Computed values

RbAgHfTe3 [Cmcm] by r2SCAN+rVV10 → shear modulus 19 GPa, Young's modulus 48 GPa
orthorhombic As2CdIn2MgTe2 [Pmn21] by r2SCAN meta-GGA → shear modulus 20 GPa, Young's modulus 52 GPa
hexagonal Ni2SiZr [P63/mmc] by r2SCAN meta-GGA → shear modulus 96 GPa, Young's modulus 245 GPa
Ta4C3 [R3m] by r2SCAN meta-GGA → shear modulus 174 GPa, Young's modulus 436 GPa
monoclinic As2Mo2O12Sr [P21/c] by r2SCAN meta-GGA → shear modulus 33 GPa, Young's modulus 84 GPa
monoclinic O6Sb2W [P21/c] by r2SCAN meta-GGA → shear modulus 50 GPa, Young's modulus 121 GPa
monoclinic As2Ba [P21/c] by r2SCAN+rVV10 → shear modulus 19 GPa, Young's modulus 50 GPa
Ca3C16IBr [R3m] by r2SCAN+rVV10 → shear modulus 72 GPa, Young's modulus 171 GPa
monoclinic CuO4Tc [P21/c] by r2SCAN meta-GGA → shear modulus 72 GPa, Young's modulus 187 GPa
cubic LaPd3S4 [Pm-3n] by r2SCAN meta-GGA → shear modulus 36 GPa, Young's modulus 97 GPa
tetragonal Ba2Cs2F10Li2Mg [I4/mmm] by r2SCAN+rVV10 → shear modulus 26 GPa, Young's modulus 67 GPa
SnS2 [Imma] by r2SCAN+rVV10 → shear modulus 26 GPa, Young's modulus 67 GPa
Ir2SiTe3 [P21] by r2SCAN+rVV10 → shear modulus 92 GPa, Young's modulus 227 GPa
orthorhombic BaLu2O4 [Pnma] by r2SCAN meta-GGA → shear modulus 71 GPa, Young's modulus 181 GPa
cubic Mg4P6Rh7 [Im-3m] by r2SCAN meta-GGA → shear modulus 83 GPa, Young's modulus 213 GPa
CsSe4S5 [P-1] by GGA-PBEsol → shear modulus 7 GPa, Young's modulus 18 GPa
monoclinic Bi3SbSe6 [P21/m] by r2SCAN+rVV10 → shear modulus 10 GPa, Young's modulus 28 GPa
tetragonal O2TeY2 [I4/mmm] by r2SCAN+D4 → shear modulus 44 GPa, Young's modulus 114 GPa
triclinic Cu3In3Ni2Pd4 [P-1] by r2SCAN meta-GGA → shear modulus 61 GPa, Young's modulus 162 GPa
rhombohedral KTe3W3 [R-3] by r2SCAN+rVV10 → shear modulus 21 GPa, Young's modulus 54 GPa
monoclinic Ba2Fe2O7Si [P21] by r2SCAN+U → shear modulus 37 GPa, Young's modulus 97 GPa
Gd16Si8O39 [P1] by r2SCAN meta-GGA → shear modulus 57 GPa, Young's modulus 148 GPa
Hf5ZrN4 [Pmmm] by r2SCAN meta-GGA → shear modulus 120 GPa, Young's modulus 302 GPa
TlAs [F-43m] by r2SCAN+rVV10 → shear modulus 22 GPa, Young's modulus 56 GPa